First-principles data

Formula; Space group; System; Functional; Remark; Substitution energy [eV]
trigonal WTaS2Se2; P3m1, No. 156; antimony incorporated on the tungsten sublattice (Sb(W)), 1 in 4; r2SCAN+D3(BJ); -; 4.16
YPtCuGa2; P4/nmm; Pd substituting for Pt, 1 in 6; GGA-PBEsol; doubtful: it relaxed to a cell whose proportions differ from the given one's by over 8%; 0.39
monoclinic vanadium molybdenum boride V3Mo3B4; C2, No. 5; niobium incorporated on the vanadium sublattice (Nb(V)) (6-fold site), 1 in 9; DFT-LDA; doubtful: it includes the strain energy of another functional's geometry; 0.26
orthorhombic intermetallic Ti4Al3; Cmmm, No. 65; zinc incorporated on the aluminum sublattice (Zn(Al)), 1 in 12; vdW-DF-C09; doubtful: it includes the strain energy of another functional's geometry; 0.11